Computed values

At the GGA-PBEsol level, B6Cr2Li [P6/mmm] shows a B0 of 226 GPa.
According to r²SCAN, B2Fe2Y [I4/mmm] has an E_form of -0.3 eV atom⁻¹.
According to a learned potential, on slabs that it relaxed and DFT didn't, NiO4Os [Cmmm] (face: (3 1 1)) has a Wulff-averaged surface energy from slabs optimized by a machine learning interatomic potential without DFT relaxation of 1.20 J m⁻², an area fraction of the dominant facet family in the Wulff shape (MLIP-relaxed slabs, no DFT relaxation) of 41 %, a Wulff shape flatness (MLIP-relaxed slabs, no DFT relaxation) of 1.04, an equilibrium morphology elongation (slabs optimised with an ML potential, not with DFT) of 1.29, a Wulff shape sphericity (MLIP-relaxed slabs, no DFT relaxation) of 0.90 and a proportion of the equilibrium habit covered by {311} faces, based on MLP-relaxed slabs without DFT re-relaxation of 41 %.
According to r²SCAN, Co5FeGa4 [P4/mmm] has an E_form of -0.2 eV atom⁻¹.
According to r2SCAN+rVV10, B1 BaO has a magnetic moment of 0.0 μB per atom.
According to GGA-PBEsol, LiTiCoGe [F-43m] has a magnetic moment of 0.0 μB per atom.
At the r²SCAN level, Ho4Tl5 [P63/mcm] (remark: 4f moments left out) shows a magnetic moment of 0.0 μB per atom.
According to r²SCAN, a dilute Ca solute in HfNbC [Pmn21] has an enthalpy of solution of Ca substituting for Hf of 2.36 eV, an enthalpy of solution of Ca substituting for Hf at the solubility limit of 2.36 eV and a relaxation volume of Ca on the Hf site of 5.2 Å³.
At the r2SCAN+rVV10 level, CdNaO2Rb [I-4m2] shows an E_form of -1.2 eV atom⁻¹.
According to r²SCAN, a dilute Ir solute in Mo4N3 [Imm2] has a solution enthalpy ΔH_sol of iridium of 1.57 eV, a heat of solution of iridium at its solubility limit of 2.25 eV and a relaxation volume of the Ir solute of 0.8 Å³.
According to GGA-PBEsol, the (210) surface of A15 Mo3Si [Pm-3n] has an E_surf of 3.0 J m⁻².
According to r2SCAN+rVV10, CdPd3S4 [P42/m] has a magnetic moment of 0.0 μB per atom.
According to r2SCAN+rVV10, TlCaBr3 [Cmcm] has an E_form of -1.8 eV atom⁻¹.
At the r2SCANh level, AlO8VW2 [P2/c] shows a calculated band-gap energy of 1.5 eV.
At the r²SCAN level, interstitial carbon (C_i) in Al7CuSr2 [P-4m2] shows a binding energy of a single interstitial C atom of -1.19 eV, a change in cell volume induced by one extra carbon atom of 15.5 Å³ and a net cell magnetic moment change ΔM for one added C atom of 0.00 Bohr magnetons.
According to r²SCAN, CoCuZr [Imma] has a calculated band-gap energy of 0.0 eV.